At the one-shot HSE06 on r²SCAN+rVV10 orbitals and geometries level, a slab model of the tetragonal ZrO$_2$ (100) surface (P42/nmc, free-standing, 8 cation layers) (NH$_3$ adsorbed on both surfaces at 3 per 37 Å² each, indexed to lattice parameters 3.6, 3.6 and 5.2 Å) (remark: not checked against measurements; rough, as the bare film leaves this phase) shows an energy of adsorption on the initially bare film, per NH$_3$ (negative when energetically favoured) of -0.609 eV. At the HSE06 on r²SCAN+rVV10 geometries level, an unsupported 8-cation-layer (011) slab cleaved from ferroelectric o-HfO$_2$ (Pca21) (spontaneous polarization along c, positive termination takes up 1 OH⁻ and negative termination 1 H⁺, both per 37 Å²) (remark: not checked against measurements; rough, as the bare film leaves this phase) shows a reaction energy ΔE per +/− charge pair deposited on the surfaces of the adsorbate-free slab, with H$_2$O as reactant (negative if downhill) of -0.862 eV.